Formula & Space group & Case & Functional & Electron band mass [m₀] \\
\hline
Sc$_{3}$InO$_{6}$ & R3 & - & SCAN & 0.59 \\
Mg$_{2}$MoO$_{5}$ & Cmcm & - & TASK & 1.41 \\
C$_{6}$H$_{6}$S$_{6}$ & P2$_{1}$/c & at 4.5 GPa & HISS & 1.28 \\
Cs$_{2}$RbKCd$_{4}$P$_{4}$ & C2/m & +2% biaxial strain in the (010) plane & r²SCAN & 0.07 \\